DFT results

RbPuGeTe3 in P21/m / r2SCAN+rVV10 / nearest neighbours (Ge–Te) 2.66 Å / nearest neighbours (Pu–Te) 3.11 Å / nearest neighbours (Rb–Te) 3.63 Å
CuInF6 in C2/m, no. 12 / r2SCAN+rVV10 / nearest neighbours (Cu–F) 1.86 Å / nearest neighbours (In–F) 2.06 Å
C7H3Cl2NO4 in P-1 / r2SCAN+rVV10 / nearest neighbours (H–O) 1.01 Å / nearest neighbours (C–H) 1.08 Å / nearest neighbours (C–O) 1.22 Å / nearest neighbours (O–N) 1.22 Å / nearest neighbours (C–C) 1.38 Å / nearest neighbours (C–Cl) 1.72 Å
B2 HfRh / r2SCAN meta-GGA / nearest neighbours (Hf–Rh) 2.82 Å
Au4InP10 in R3m, no. 160 / r2SCAN meta-GGA / nearest neighbours (P–P) 2.18 Å / nearest neighbours (Au–P) 2.38 Å / nearest neighbours (In–P) 2.65 Å
LiCa2YSe4 in P2/m, no. 10 / r2SCAN meta-GGA / nearest neighbours (Li–Se) 2.83 Å / nearest neighbours (Y–Se) 2.84 Å / nearest neighbours (Ca–Se) 2.93 Å
Y4In3Te8 in C2/m / r2SCAN+rVV10 / nearest neighbours (Y–Te) 3.04 Å / nearest neighbours (In–Te) 3.12 Å
C11H11N5O7 in P-1, no. 2 / r2SCAN+rVV10 / nearest neighbours (C–H) 1.08 Å / nearest neighbours (O–N) 1.22 Å / nearest neighbours (C–O) 1.23 Å / nearest neighbours (C–N) 1.33 Å / nearest neighbours (C–C) 1.36 Å